Computed values

r²SCAN with HSE06 band edges predicts that CaMg₂ on an AlGaN₂(0001̄) substrate (remark: this method failed its lab check) has an Ec − EF at the interface of 1.77 eV and an EF − Ev at the interface of 2.41 eV.
r²SCAN+rVV10 with HSE06 band edges predicts that a Pd(111)/tetragonal zirconia-structured HfO₂(001) stack has an Ec − EF at the interface of 2.44 eV.
r²SCAN+rVV10 with HSE06 band edges predicts that Cmcm HfSi2(010) on Fd-3m Ge(100) (remark: this method failed a lab check: a barrier's change between two metals on one substrate) has an Ec − EF at the interface of 0.59 eV and an EF − Ev at the interface of 0.08 eV.
When Co on CdTe is measured, the Schottky barrier for electrons is 0.7 eV (single crystal, n-type, chemically etched (Br in methanol) surface, approximate, I-V). r²SCAN with HSE06 band edges gives Co on CdTe(001) (remark: this method failed a lab check: a barrier's change between two contacts on one III–V crystal; this method failed a lab check: a barrier's change between two nitrides or other such compounds on Si or Ge) an Ec − EF at the interface of 0.91 eV and an EF − Ev at the interface of 0.33 eV.
r²SCAN+rVV10 with HSE06 band edges predicts that ML PdSe₂ contacted by TiTe₂ (remark: this method failed a lab check: a barrier's change between two contacts, against spectra) has an Ec − EF at the interface of 1.267 eV and an EF − Ev at the interface of 0.978 eV.
r²SCAN with HSE06 band edges gives YNi₃ on a Ge(100) substrate (remark: this method failed its lab check) an Ec − EF at the interface of 0.14 eV and an EF − Ev at the interface of 0.51 eV.
HSE predicts that Ti in place of Mo at the interface of MoSi2(110) on Si(001) (1.12×10¹⁴ per cm²) (remark: another sort of site lies lower; an idealized interface; the same calculation in r2SCAN failed its lab check) has an n-type Schottky barrier ΦBn of 0.76 eV and a SBH for holes of 0.39 eV.
r²SCAN+rVV10 with HSE06 band edges predicts that the BaAg₅(112̄1) [P6/mmm]/BeSe(110) [F4̄3m] interface (remark: this method failed a lab check: a barrier's change between two metals on one substrate) has an Ec − EF at the interface of 1.61 eV and an EF − Ev at the interface of 1.73 eV.
r²SCAN with HSE06 band edges gives VSb₂ on a 3C-SiC(110) substrate (remark: this method failed its lab check) an Ec − EF at the interface of 0.29 eV and an EF − Ev at the interface of 1.94 eV.
r²SCAN+rVV10 with HSE06 band edges predicts that the PtSn(101̄0) [P6₃/mmc]/MgAl₂Se₄(0001) [R3̄m] interface (remark: this method failed a lab check: a barrier's change between two metals on one substrate) has an Ec − EF at the interface of 0.65 eV and an EF − Ev at the interface of 1.31 eV.
r²SCAN with HSE06 band edges predicts that VP on an AlGaN₂(101̄0) substrate (remark: this method failed its lab check) has an Ec − EF at the interface of 1.40 eV and an EF − Ev at the interface of 2.78 eV.
r²SCAN gives N in place of Si at the interface of C49-TiSi2(010) on Si(001) (1.69×10¹⁴ per cm²) (remark: another sort of site lies lower; an idealized interface; this method failed its lab check) an n-type Schottky barrier ΦBn of 0.39 eV and a SBH for holes of 0.39 eV.
r²SCAN+rVV10 with HSE06 band edges gives R-3m Bi(0001) on R-3m RbHoS2(10-14) (remark: this method failed a lab check: a barrier's change between two metals on one substrate; 4f levels left out) an Ec − EF at the interface of 1.63 eV and an EF − Ev at the interface of 1.53 eV.
r²SCAN with HSE06 band edges predicts that Hf₂Ga on a Ge(100) substrate (remark: this method failed its lab check) has an Ec − EF at the interface of 0.44 eV and an EF − Ev at the interface of 0.22 eV.
r²SCAN with HSE06 band edges gives Ta5Si3 on Si(111), with segregated O (remark: this method failed its lab check) an Ec − EF at the interface of 0.63 eV and an EF − Ev at the interface of 0.48 eV.
r²SCAN+rVV10 with HSE06 band edges predicts that Fm-3m NdS(100) on Pm-3m KNiF3(100) (remark: this method failed a lab check: a barrier's change between two metals on one substrate; 4f levels left out) has an Ec − EF at the interface of 1.54 eV and an EF − Ev at the interface of 4.71 eV.
r²SCAN+rVV10 with HSE06 band edges predicts that Ni(111) on Mg-ended KMgF3(001) (cubic perovskite structure) has an Ec − EF at the interface of 4.67 eV.
r²SCAN+rVV10 with HSE06 band edges gives Cr(110) on CaF2(111) (fluorite structure) an Ec − EF at the interface of 2.83 eV.
r²SCAN+rVV10 with HSE06 band edges gives the NbN(101̄0) [P6̄m2]/Zn₂SiO₄(112̄0) [R3̄] interface (remark: this method failed a lab check: a barrier's change between two metals on one substrate) an Ec − EF at the interface of 1.60 eV and an EF − Ev at the interface of 3.26 eV.
r²SCAN+rVV10 with HSE06 band edges predicts that the HfSi(001) [Pnma]/TeO₂(110) [P4₁2₁2] interface (remark: this method failed a lab check: a barrier's change between two metals on one substrate) has an Ec − EF at the interface of 2.19 eV and an EF − Ev at the interface of 1.94 eV.
r²SCAN+rVV10 with HSE06 band edges predicts that Immm Ti3B4(001) on Cmce P(010) (remark: this method failed a lab check: a barrier's change between two metals on one substrate) has an Ec − EF at the interface of 0.35 eV and an EF − Ev at the interface of 0.04 eV.
r²SCAN with hybrid band edges predicts that the ScO₀.₉₁N₀.₃₉/Ge insulator-semiconductor interface (remark: a learned potential made the glass; this method failed its lab check) has a ΔEc (ScO0.91N0.39 relative to Ge) of 1.969 eV and a ΔEv (hole barrier) of 1.381 eV.
r²SCAN+rVV10 with HSE06 band edges gives a Co(0001)/KBr(001) stack an Ec − EF at the interface of 2.28 eV.
r²SCAN+rVV10 with HSE06 band edges predicts that the MnBi(101̄0) [P6₃/mmc]/K₂PtS₂(001) [Immm] interface (remark: this method failed a lab check: a barrier's change between two metals on one substrate) has an Ec − EF at the interface of 1.86 eV and an EF − Ev at the interface of 0.55 eV.
r²SCAN with HSE06 band edges predicts that ErH2 on Ge(001) (remark: this method failed its lab check; 4f levels left out) has an Ec − EF at the interface of 0.20 eV and an EF − Ev at the interface of 0.45 eV.
r²SCAN+rVV10 with HSE06 band edges predicts that the TiSi₂(021) [Cmcm]/Dy₂O₂Te(103) [I4/mmm] interface (remark: this method failed a lab check: a barrier's change between two metals on one substrate; 4f levels left out) has an Ec − EF at the interface of 0.49 eV and an EF − Ev at the interface of 1.18 eV.
r²SCAN+rVV10 with HSE06 band edges predicts that monolayer Sb2Te3 on PtTe2 (remark: this method failed a lab check: a barrier's change between two contacts, against spectra) has an Ec − EF at the interface of -0.071 eV and an EF − Ev at the interface of 0.805 eV.
r²SCAN with HSE06 band edges gives HfW₂ on a 3C-SiC(110) substrate (remark: this method failed its lab check) an Ec − EF at the interface of 0.71 eV and an EF − Ev at the interface of 1.51 eV.
r²SCAN+rVV10 with HSE06 band edges predicts that the TiSi₂(010) [Fddd]/Te₂SO₇(010) [Pmn2₁] interface (remark: this method failed a lab check: a barrier's change between two metals on one substrate) has an Ec − EF at the interface of 0.42 eV and an EF − Ev at the interface of 4.40 eV.
HSE gives B substituting for Si at the interface between Ti₃SiC₂(0001) and 4H-SiC(0001) (3.05×10¹⁴ cm⁻²) (remark: the cell has a built-in field; a lone dopant may differ; an idealized interface; the same calculation in r2SCAN failed its lab check on Si and Ge) an n-type Schottky barrier ΦBn of 1.09 eV and a SBH for holes of 2.04 eV.
r²SCAN+rVV10 with HSE06 band edges predicts that the Cu(100) [Fm3̄m]/HfO₂(001) [P4₂/nmc] interface (remark: this method failed a lab check: a barrier's change between two metals on one substrate) has an Ec − EF at the interface of 1.55 eV and an EF − Ev at the interface of 4.76 eV.
r²SCAN+rVV10 with HSE06 band edges gives the Ti₅Si₄(001) [P4₁2₁2]/AlGaAs₂(100) [P4̄m2] [zincblende (110)] interface (remark: this method failed a lab check: a barrier's change between two metals on one substrate) an Ec − EF at the interface of 0.74 eV and an EF − Ev at the interface of 1.01 eV.